| crystal | space group | theory | elastic stiffness coefficient c$_{44}$ [GPa] | ν (Hill average) | longitudinal wave velocity of the polycrystalline aggregate [km s⁻¹] | aggregate shear-wave velocity V$_{S}$ [km s⁻¹] | Debye temperature derived from elastic moduli [K] |
|---|---|---|---|---|---|---|---|
| Sc$_{3}$Ru$_{3}$BP$_{2}$ | P$\bar{6}$2m, no. 189 | SevenNet-0 (machine-learned potential) | 79.20 | 0.368 | 6.155 | 2.811 | 390.2 |